Calculations on AlIn₂GaP₄ (Pm) with DFT-PBEsol yield a polycrystalline transverse sound velocity of 3.062 km s⁻¹ and a Debye temperature from elastic wave velocities of 358.9 K.
With DFT-PBE, we obtain for ordered Hg₀.₅Zn₀.₅Te(112̄0) (R3m) (11.3 Å thick layer) an ionization potential (IP) of 5.07 eV.
With PET-OMat-S+D3(BJ) (machine-learned potential), we obtain for InAlPAs(010) (Pm) (6.1 Å thick layer) a surface energy of 0.87 J/m2.
Calculations on Sn_{Sc} (site 2 of 2) in Sc₂InAlO₆ (R3) (on 1 of 8 sublattice sites) with PBEsol+U yield a total magnetic moment per cell of 0.924 μ_B and a maximum local spin moment of 0.278 μ_B.